DFT results

| Formula | Symmetry | Case | Functional | Remark | Result |
|---|---|---|---|---|---|
| hexagonal GeSb4Te7 | P-3m1, no. 164 | biaxially strained by -1.6% in the (0001) plane | rVV10 | - | lowest ω_opt(Γ) (< 0 if imaginary) 15.63 1/cm |
| F2 S1 Ti1 | P4/mmm, no. 123 | - | PBEsol | - | atomic volume 17.3 Å³/atom |
| ordered Ge0.25Si0.75O2 | Cmmm, no. 65 | biaxially strained by +1.5% in the (001) plane | PBE | - | directional harmonic mean hole mass ⟨1/mh*⟩⁻¹ 1.360 mₑ |
| Al4 Bi1 Sb3 | Pmm2, no. 25 | - | MACE-MPA-0 (machine-learned potential) | - | K0 52 GPa |
| RbC8 | P6/mmm | +2% biaxial strain in the (0001) plane, other dimensions held | PBEsol | - | average nearest-neighbor distance 1.646 Å; shortest Rb nearest-neighbour distance 3.143 Å; longest center-to-vertex distance in the Rb coordination polyhedron 3.143 Å |
| Pb2Sn2S2TeSe | Pmm2 | - | PBEsol | doubtful: it includes the strain energy of another functional's geometry | E_f -0.39 eV atom⁻¹ |
| BaAl2ZrO6 | P4/mmm | - | PBEsol | - | effective mass of electrons 0.59 mₑ |
| Cd1 Mg6 S8 Zn1 | Cmmm, no. 65 | - | LDA | - | E_f -1.35 eV atom⁻¹ |
| hexagonal Gd2O3 | P-3m1, no. 164 | - | WC | - | highest spin magnetic moment among all atomic sites 6.882 Bohr magnetons |
| Nb1 O8 Ta1 Y2 | C2, no. 5 | [010] axis strained by +3%, remaining dimensions unchanged | mBJ | - | theoretical smallest direct gap 4.708 eV |
| BeNi | Pm-3m | +1.6% biaxial strain in the (001) plane | PBEsol | - | lowest ω_opt(Γ) (< 0 if imaginary) 485.0 1/cm |
| In1 Te1 | - | 2D slab | PBE | - | electron affinity 4.05 eV |
| Cr1 F5 Pb1 | P2_1/c, no. 14 | - | r2SCAN | - | highest spin magnetic moment among all atomic sites 2.860 Bohr magnetons |
| Mo1 Se9 W2 | Cmmm, no. 65 | - | WC | - | atomic volume 32.1 Å³/atom |
| ZrPCl | P3m1 | - | GW (G₀W₀@PBE) | - | theoretical smallest direct gap 2.531 eV |
| Al1 Cl4 Li1 | - | 2D slab | r2SCAN+rVV10 | - | ionization energy 8.00 eV |
| Al3 As8 B5 | Pm, no. 6 | under an applied pressure of 6 GPa | PBE+D3(BJ) | - | electronic density of states near the Fermi level (within about 0.4 eV) 0.220 states/eV per atom |
| Ge1 O4 Ti1 | Pnc2, no. 30 | - | r2SCAN | - | atomic volume 9.7 Å³/atom |
| As1 Ga3 P2 | P3m1, no. 156 | - | PET-OMAD-S (machine-learned potential) | - | E_f -0.37 eV atom⁻¹ |
| Cs1 F6 K1 Sn1 | P3m1, no. 156 | - | LDA | doubtful | directional harmonic mean hole mass ⟨1/mh*⟩⁻¹ 5.045 mₑ |
| Bi1 S1 Sb1 Te2 | R3m, no. 160 | - | PBE+D3(BJ) | - | effective mass of electrons 0.23 mₑ |
| Pt1 Se4 Ti1 | P2/m, no. 10 | - | rev-vdW-DF2 | - | E_f -0.68 eV atom⁻¹ |
| Mo3 Ta1 W4 | Cmmm, no. 65 | - | PET-MAD-S 1.6 (machine-learned potential) | - | E_f -0.03 eV atom⁻¹ |
| Bi1 Ge2 Sb1 Se5 | P3m1, no. 156 | - | rev-vdW-DF2 | - | theoretical band-gap energy 0.18 eV |